Simulation summary

rev-vdW-DF2 run on NO* on Mo(110) with C5H5 preadsorbed at 2.3 nm⁻², cell cross-section 1.75 nm^2 finished: shortest bond from adsorbate N to surface Mo = 2.00 Å, shortest bond from adsorbate O to surface Mo = 2.07 Å, N-O bond length within the adsorbate = 1.46 Å